Crystal & Symmetry & Theory & Remark & Highest optical phonon frequency at Γ [cm⁻¹] \\
\hline
La2PtCuGe4 & Amm2 & DFT-PBEsol & without LO-TO splitting & 249 \\